{"compound": "clean (010) face of orthorhombic NiSi (Pnma, shortest axis b)", "system": "C atom (bonded to H and 2 C; one of 2 alike) of intact adsorbed RuCp2, areal coverage of 0.89 per square nanometer", "method": "r2SCAN on r2SCAN+rVV10 geometries", "remark": "the thin slab distorts; the surface is metastable, as it has a lower form; partly dissociated, with a bond stretched by over 18%", "ground-state QTAIM charge of C [e]": -0.03, "Bader charge of C with the core hole (hole charge included) [e]": -1.26, "number of electrons gained by the adsorbate on core-hole formation from Bader analysis, which overestimates the charge transfer": 0.70, "initial-state ΔBE(C 1s) range across like atoms (max − min) [eV]": 0.22}
{"compound": "amorphous In-Ga-Zn oxide (In:Ga:Zn = 1:1:4)", "system": "O atom (bonded to 2 In and 2 Zn; 2.62 Å from the defect) at an O vacancy holding one H (charge -1; as H on metal; the missing O was bonded to 1 In and 2 Zn; nearest metals Zn at 1.6 Å, Zn at 1.8 Å, In at 1.8 Å, In at 2.8 Å and Zn at 2.8 Å)", "method": "LAK on r2SCAN geometries", "remark": "such values missed their lab check; a learned potential made the glass; metals trap two of the electrons, and in HSE06 such forms are almost never as stable as charge +1", "¹⁷O quadrupolar coupling constant C_Q [MHz]": -2.09}
{"compound": "alpha-Al2O3", "system": "magnesium–silicon complex (Mg_Al–Si_Al), charge -1, spin 1/2, about C1 symmetry, nucleus: O with 1 Si at 1.73 Å and 3 Al at 1.89 to 2.09 Å, 1.73 Å from the atom with the most spin", "method": "r2SCAN on HSE06 geometries", "remark": "this charge is never the stable one; in a test radical the isotropic part was over 25% off the all-electron value", "Fermi contact hyperfine coupling a_iso of ¹⁷O [MHz]": -88.5, "anisotropic ¹⁷O hyperfine coupling constant b (A∥ = a + 2b) [MHz]": -6.89}
{"compound": "O vacancy near the interface between amorphous Al2O3 and monolayer WSe2, Al2O3 on top", "system": "at a depth of 4.1 Å in amorphous Al2O3 from interface 1, 4-fold coordinated by Al", "method": "HISS", "remark": "one site in one model; one charge is only metastable; includes a wider rearrangement of the stack; not converged with the cell's size; an unsure charge correction; a lower structure may be missing; the same calculation in HSE06 missed its lab check", "ε(+2/+1) − E_VBM (monolayer WSe2) [eV]": 2.83, "ε(+2/0) − E_VBM (monolayer WSe2) [eV]": 2.38}
{"compound": "interstitial O2 molecule in a-GaZnO with Ga:Zn = 1:2", "system": "charge 0, as a triplet O2 molecule, with O bonded to no metal, and O bonded to Zn at 2.49 Å", "method": "r2SCAN meta-GGA", "remark": "a learned potential made the glass", "oxygen–oxygen bond length [Å]": 1.207, "highest harmonic wavenumber of the defect with the host atoms frozen [cm⁻¹]": 1567, "Bader charge averaged over those O atoms [e]": -0.03}
{"compound": "N2H4(a) → NH2NH(a) + H(a) on the Ir(211) surface with a preadsorbed fluorine density of 12.8 atoms/nm²", "system": "surface cell area 1.09 nm²", "method": "harmonic transition-state theory on r2SCAN+rVV10//rev-vdW-DF2", "remark": "the same calculation in rev-vdW-DF2 missed its lab check on clean surfaces' barriers", "log10 of the reverse rate constant in s⁻¹ at 300 °C, per site at unit coverages": 6.7}
{"compound": "wurtzite AlN", "space_group": "P63mc", "system": "interstitial O, net spin 1 μB at charge -1 and 0 μB at charge -2, in a metastable form at charge -2", "method": "HISS", "remark": "one charge is never the lowest (negative U); one vibration describes it poorly; such barriers missed their lab check, and real ones can be far lower", "electron capture barrier Eb (classical, CCD, initial charge state q = -1) [eV]": 0.24, "electron capture barrier from Marcus theory (initial charge state -1) [eV]": 0.23, "classical barrier for hole capture at charge state -2 (configuration-coordinate diagram) [eV]": 1.82, "ΔEb for h⁺ capture (Marcus), initial charge state -2 [eV]": 0.38}
{"compound": "Cl-for-Si substitution at the Σ9 (221)[1-10] symmetric tilt grain boundary in CaF2-structured CoSi2", "system": "solute coverage of one atom per 1.27 nm²", "method": "RPBE", "remark": "not checked against measurements", "segregation energy at the most stable site, relative to a substitutional site in bulk CoSi2 (negative = favorable segregation) [eV]": -0.80}
{"compound": "amorphous In-Ga-Zn oxide (In:Ga:Zn = 2:3:1)", "system": "H atom (of a hydroxyl; nearest O at 0.989 and 1.81 Å; its O has In at 2.22 Å (which has 6 O), In at 2.23 Å (6 O), In at 2.27 Å (6 O)) at interstitial H (charge -1; as a hydroxyl; nearest metals In at 2.6 Å, In at 2.7 Å, In at 2.7 Å, In at 2.8 Å and In at 2.9 Å)", "method": "HSE06 on r2SCAN geometries", "remark": "such values missed their lab check, which had only other elements; a learned potential made the glass; it may ionize in a larger cell; metals trap two of the electrons, and in HSE06 such forms are almost never as stable as charge +1; includes a lasting rearrangement of the glass", "electric quadrupole coupling constant C_Q of the ²H nucleus [MHz]": 0.221, "quadrupole asymmetry parameter η": 0.03}
{"compound": "H-occupied O vacancy in amorphous In-Sc oxide with In:Sc = 5:1", "system": "mean over sites, EF = E_CBM, vs. ½O2 and ½H2", "method": "DD-PBE0", "remark": "a learned potential made the glass; not checked against measurements; some of its traps are shallow in r2SCAN, and may ionise in a larger cell; at some sites another trap is over 1 eV lower", "formation energy at charge -1 [eV]": 4.57}
{"compound": "GaAs", "space_group": "F-43m", "system": "ordered alloy with Cd on 1 of 8 Ga sites, neutral Ga7CdAs8 cell of symmetry F-43m, in shear on (111) along [11-2], other stresses relaxed", "method": "r2SCAN meta-GGA", "shear stress based on instantaneous area at a shear strain γ of 21% [GPa]": 4.36, "shear stress based on instantaneous area at a shear strain γ of 24.5% [GPa]": 4.78, "shear stress based on instantaneous area at a shear strain γ of 28% [GPa]": 5.13, "shear stress based on instantaneous area at a shear strain γ of 31.5% [GPa]": 5.38, "shear stress based on instantaneous area at a shear strain γ of 35% [GPa]": 5.52, "shear stress based on instantaneous area at a shear strain γ of 38.5% [GPa]": 5.52}
{"compound": "amorphous InGaO_x (In/Ga = 2/1)", "system": "Ga atom (neighbours O at 1.95, 1.98, 1.99, 1.99 and 2.01 Å; H at 1.75 Å; nearest metal In at 2.97 Å; 1.75 Å from the defect) at an O vacancy holding one H (charge -1; as H on metal; the missing O was bonded to 2 In and 1 Ga; nearest metals Ga at 1.5 Å, In at 2.0 Å, In at 2.6 Å, In at 3.2 Å and Ga at 3.2 Å)", "method": "LAK ΔSCF on r2SCAN geometries", "remark": "not checked against measurements; a learned potential made the glass; it may ionize in a larger cell; metals trap two of the electrons, and in HSE06 such forms are almost never as stable as charge +1; without the cell's charged background, about 0.2 eV higher per unit of positive charge", "Ga 2p core-level binding energy shift relative to the Ga average in the defect-free film [eV]": -0.47}